First-principles data

| Compound | Space group | Method | V/N [A^3/atom] |
|---|---|---|---|
| Na2Y3Au4 | I4/mmm | r²SCAN+rVV10 | 24 |